Computed values

Q: What does MACE-MPA-0 (machine-learned potential) give for Nb$_{Si}$ in BC8 Si (1 out of 64)?
A: The energy of substitution is 1.00 eV.

Q: What does DFT-LDA give for Zn substituting for In (4-fold site) in In2Ga2N3As in R3m (1 in 8) (remark: doubtful: it includes the strain energy of another functional's geometry)?
A: The energy of substitution is -0.14 eV.

Q: What does r2SCAN meta-GGA give for Sb$_{Sn}$ in hexagonal Sn$_{2}$IrZr$_{6}$ in P$\bar{6}$2m (1 out of 6)?
A: The energy of substitution is -0.67 eV.

Q: What does PET-MAD-S 1.6 (machine-learned potential) give for Sb$_{Au}$ (next to 9 Au and 3 Sn) in zeta′-SnAu$_{5}$ (1 out of 20)?
A: The energy of substitution is 0.62 eV.

Q: What does r2SCAN+SOC give for Be substituting for Si in Y5Si3 in P63/mcm (1 in 18)?
A: The energy of substitution is 2.57 eV.

Task: estimate the MACE-MPA-0 (machine-learned potential) result for Sc$_{La}$ in orthorhombic Pt$_{3}$RhLa$_{2}$Si$_{4}$ in C222 (1 out of 6).
Answer: energy of substitution 0.86 eV

Task: estimate the MACE-MPA-0 (machine-learned potential) result for Cd$_{Sb}$ in rhombohedral Li$_{2}$RbSbBr$_{6}$ in R$\bar{3}$ (1 out of 4).
Answer: energy of substitution -0.26 eV

Task: estimate the vdW-DF-cx result for Ta$_{Nb}$ in tetragonal Al$_{2}$Co$_{4}$NbTi in P$\bar{4}$m2 (1 out of 4) (remark: doubtful: it includes the strain energy of another functional's geometry).
Answer: energy of substitution -0.17 eV

Q: What does DFT (PBEsol) give for In$_{Ag}$ (8-fold site) in tetragonal CuAg$_{4}$Mg$_{5}$ in P4/mmm (1 out of 16) (remark: doubtful)?
A: The energy of substitution is 0.42 eV.

Task: estimate the r2SCAN+SOC result for Ag$_{Pt}$ in tetragonal PtLa$_{4}$ in I4/m (1 out of 5).
Answer: energy of substitution 1.73 eV

Task: estimate the MACE-MPA-0 (machine-learned potential) result for Ti substituting for Hf in CuBiHfS4 in Imma (1 in 4).
Answer: energy of substitution 0.94 eV

Task: estimate the PET-OMat-S (machine-learned potential) result for Bi substituting for Si in FeAl3Si2 in Pbcn (1 in 8).
Answer: energy of substitution 1.91 eV

Q: What does MACE-MPA-0 (machine-learned potential) give for In substituting for Mg in Mg2SiO4 in Fd-3m (1 in 16)?
A: The energy of substitution is 4.09 eV.

Task: estimate the PET-MAD-S 1.6 (machine-learned potential) result for Zn$_{Al}$ in tetragonal Al$_{4}$GaRhSc in P4/mmm (1 out of 16).
Answer: energy of substitution 0.24 eV

Q: What does optPBE-vdW give for O substituting for C (site 2 of 4) in Si3C2Sn in P3m1 (1 in 12) (remark: doubtful: it includes the strain energy of another functional's geometry)?
A: The energy of substitution is -3.15 eV.

Q: What does DFT (PBEsol) give for Cl$_{Se}$ (site 1 of 5) in monoclinic Cd$_{8}$Se$_{5}$Te$_{3}$ in Pm (1 out of 10) (remark: doubtful)?
A: The energy of substitution is 0.49 eV.

Q: What does PET-OMat-S (machine-learned potential) give for a vanadium-for-Cr substitution (site 3 of 3) in rhombohedral Cr$_{7}$Mo in R$\bar{3}$m (1 out of 28)?
A: The energy of substitution is -0.36 eV.

Task: estimate the BLYP result for Ru$_{Ir}$ (8-fold site) in tetragonal Al$_{4}$NiPtIr$_{2}$ in P4mm (1 out of 8) (remark: doubtful: it includes the strain energy of another functional's geometry).
Answer: energy of substitution 0.26 eV

Q: What does HSE06 hybrid DFT give for Sr$_{Rb}$ in cubic AlRbCs$_{2}$Cl$_{6}$ in Fm$\bar{3}$m (1 out of 4)?
A: The energy of substitution is 1.27 eV.

Q: What does PET-OMat-S (machine-learned potential) give for Sn substituting for As in Cu2AsO4 in I41/amd (1 in 4)?
A: The energy of substitution is -0.50 eV.

Task: estimate the DFT (PBEsol) result for Ga substituting for Al in TaIr3Al2 in P4/mmm (1 in 8).
Answer: energy of substitution 1.00 eV

Q: What does MS2 give for Cr$_{Mn}$ in cubic RhMn$_{4}$Ta in F$\bar{4}$3m (1 out of 16) (remark: doubtful: it includes the strain energy of another functional's geometry)?
A: The energy of substitution is 0.07 eV.

Q: What does r2SCAN+D3(BJ)-ATM give for In$_{Ti}$ in γ-CuTi-type AgTi (1 out of 16)?
A: The energy of substitution is 0.13 eV.

Q: What does vdW-DF2 give for Zr$_{Y}$ in tetragonal YMg$_{2}$ in I4$_{1}$/amd (1 out of 8) (remark: doubtful: it includes the strain energy of another functional's geometry)?
A: The energy of substitution is 0.42 eV.